First-principles data

Formula; Symmetry; Case; Theory; Remark; Result
trigonal YCuS2; #156; (11-20) facet, 3.9 Å thick film; SevenNet-l3i5+D3(BJ) (machine-learned potential); -; surface energy σ 0.82 J/m²
orthorhombic Eu2GeAs2; #36; -; DFT-PBEsol; -; "D(E) averaged from about 0.4 eV below to about 0.4 eV above EF 2.232 states/eV per atom; spin polarisation of the electronic states near the Fermi level 94.62 %; maximum site-projected spin moment 6.584 Bohr magnetons"
monoclinic Pd8Si2S; #12; (110) facet, 7.6 Å thick film; PBEsol+DMFT; -; "largest lasting magnetic moment of any d shell in the paramagnetic regime 0.027 Bohr magnetons; instantaneous d-shell moment (maximum over sites) 0.739 Bohr magnetons; m*/m_band 1.036"
tetragonal AgSbF4; #123; -; DFT-r2SCAN; -; "elastic tensor component C44 17.98 GPa; Poisson's ratio νH in the Hill approximation 0.358; polycrystalline longitudinal elastic wave velocity vl 4.600 km s⁻¹; shear sound speed (polycrystalline) 2.161 km s⁻¹; Debye characteristic temperature from elastic data 297.1 K"
W2Cr; I4/mmm; -; DFT (LDA); -; "D(E) averaged from about 0.2 eV below to about 0.2 eV above EF 0.593 states/eV per atom; average Fermi velocity 5.733 10⁵ m/s"
hexagonal UPtSn; #189; (10-10) facet, 12.6 Å thick film; DFT-PBEsol; -; "D(E) averaged from about 0.2 eV below to about 0.2 eV above EF 2.321 states/eV per atom; spin polarisation of the electronic states near the Fermi level 70.35 %; maximum site-projected spin moment 2.375 Bohr magnetons"
MoRuCoSi3; R3m; V substituting for Mo (4-fold site), 1 in 6; DFT-r2SCAN; -; D(E) averaged from about 0.4 eV below to about 0.4 eV above EF 0.339 states/eV per atom
Zr6Ga2Al; -; (10-10) slab, ≈13-Å-thick layer, indices in the ordered crystal's lattice basis; DFT-HSE06; -; workfunction 3.70 eV
orthorhombic TiMo; #59; (010) facet, 7.9 Å thick film; DFT-HSE06; doubtful: it includes the strain energy of another functional's geometry; surface energy σ 2.70 J/m²
Sc3AsTe3; P21/m; (010) surface, 3.9 Å film; DFT-PBEsol; -; CBM depth below vacuum 4.42 eV
tetragonal CaPd4Sn2; #140; substitutional Cd on the Pd site (CdPd), 1 out of 16; r²SCAN+D3(BJ)-ATM; -; D(E) averaged from about 0.4 eV below to about 0.4 eV above EF 0.391 states/eV per atom
SrCaTe4; P4/nbm; (100) surface, 6.8 Å film; DFT-HSE06; -; "average nearest-neighbour interatomic distance 2.943 Å; slab thickness between the outermost nuclei 5.716 Å; min. internuclear distance 2.779 Å"
Ba2FeTaO6; Fm-3m; Ni substituting for Fe, 1 in 4; DFT-r2SCAN; not the ground state; ΔE_sub 2.15 eV
orthorhombic BaZnIn4; #63; (110) facet, 9.0 Å thick film; DFT-HSE06; -; calculated electronic band gap 0.00 eV
cubic VCr4Al; #216; -; DFT-PBEsol; -; D(E) averaged from about 0.4 eV below to about 0.4 eV above EF 0.603 states/eV per atom
TiNiCu2; -; (001) slab, film thickness ca. 10 Å, Miller indices {001} referred to the underlying tetragonal lattice; DFT-PBEsol; -; workfunction 4.82 eV
InAl2NAs2; -; (11-20) slab, roughly 8 angstroms thick, using the ordered phase's crystallographic axes, outermost arsenic atoms replaced by phosphorus; DFT-HSE06; -; CBM depth below vacuum 4.18 eV
tetragonal Rh3Al; #139; (100) facet, 7.6 Å thick film; DFT (LDA); -; workfunction 4.95 eV
rhombohedral PtNi3; #166; (10-10) facet, 6.8 Å thick film; BEEF-vdW; -; "D(E) averaged from about 0.2 eV below to about 0.2 eV above EF 1.680 states/eV per atom; spin polarisation of the electronic states near the Fermi level -74.73 %; maximum site-projected spin moment 0.815 Bohr magnetons"
orthorhombic BTO; -; substitutional As on the Ti site (AsTi), 1 out of 6; DFT-r2SCAN; doubtful; total spin magnetic moment of the cell 1 Bohr magnetons
tetragonal Sc2HfIr9; #123; neutral interstitial O (O_i), 24-site supercell; DFT-PBEsol; -; D(E) averaged from about 0.4 eV below to about 0.4 eV above EF 0.751 states/eV per atom
monoclinic Sc2Pt2Ga3Al; #8; -; DFT-r2SCAN; -; D(E) averaged from about 0.2 eV below to about 0.2 eV above EF 0.351 states/eV per atom
Sr2FePbO6; P21/c; neutral Fe-on-Pb antisite, 40-atom cell, from the pure elements; DFT-r2SCAN; not the ground state; defect formation energy -1.74 eV
monoclinic ZrCl2I2; #13; neutral I vacancy (VI), 30-site supercell; N12; -; "total spin magnetic moment of the cell 1 Bohr magnetons; maximum site-projected spin moment 0.360 Bohr magnetons"